Calculated properties

We ran r²SCAN on TiFe6Ga6 in Immm and found that its volumetric mass density is 7.48 g/cc, its cohesion energy is 4.04 eV atom⁻¹ and its DOS at the Fermi level is 0.421 per eV per atom. We ran r2SCAN+rVV10 on Na2Ca3Sb4 in P2_1 and found that its volumetric mass density is 4.16 g/cc and its cohesion energy is 3.13 eV atom⁻¹.